First-principles data

Task: estimate the r2SCAN+D3(BJ) result for Sc2S3 (R-3) (P = 2 GPa).
Answer: lowest ω_opt(Γ) (< 0 if imaginary) 131.7 cm⁻¹, mean electronic dielectric constant ε_∞ 7.213, zero-frequency electronic refractive index (directional average) 2.686 and birefringence (n_e − n_o) -0.118

Q: What does PBEsol give for MgB2O4 (C2/c) (remark: doubtful)?
A: The harmonic average of the effective mass of holes over crystal directions is 3.483 m_0.

Task: estimate the PET-MAD-S 1.6 (machine-learned potential) result for W2Ru6Al3Ga (I4mm).
Answer: Debye temperature Θ_D from the average sound velocity 419.3 K

Task: estimate the HSE06 result for ZrHfMo (I4mm).
Answer: density of states within about 0.2 eV of the Fermi energy 1.129 states/eV per atom and average Fermi velocity 3.695 10⁵ m/s